First-principles data

## a-InGaZnO$_{4}$ at a low density of 5.24 g/cm³, O atom (neighbours Zn at 1.87 Å (which has 3 O), Zn at 1.98 Å (4 O), Zn at 2.08 Å (4 O), In at 2.20 Å (3 O); 2.55 Å from the defect) at an O vacancy (charge 0; the missing O was bonded to 3 In and 1 Zn; nearest metals In at 1.5 Å, In at 2.0 Å, Zn at 2.8 Å, In at 2.8 Å and In at 3.3 Å)
LAK on r2SCAN geometries results
remark: such values missed their lab check; a learned potential made the glass
C_Q (e²qQ/h) of ¹⁷O: -2.13 MHz
asymmetry parameter η of the electric field gradient tensor: 0.78